Simulation summary

Q: What does HSE06 with spin–orbit coupling give for As_Ge at the a-Ti0.50(Si,Ge)0.50/Si0.5Ge0.5 contact (plane 4, site 3, 1 Ge + 3 Si neighbours, sample 6)?
A: The segregation energy from the bulk is -0.66 eV and the shift of the electron barrier is -0.652 eV.